Calculations on NaCl-type holmium nitride with r²SCAN yield a K/μ of 1.29, a longitudinal wave velocity of 5.92 km s⁻¹, a sound velocity v_T (shear mode) of 3.66 km s⁻¹, a Debye-averaged speed of sound of 4.03 km s⁻¹, a T_D of 495 K and a glass limit of κ_lat of 1.3 W/mK.
With r²SCAN, we obtain for MnScSb2 (space group P4/nmm) a G of 38.9 GPa, a Young's modulus E of 98.1 GPa, a Poisson coefficient of 0.26, a crystal density of 6.37 g/cm3, a K of 67.4 GPa and a universal anisotropy factor A_U of 0.26.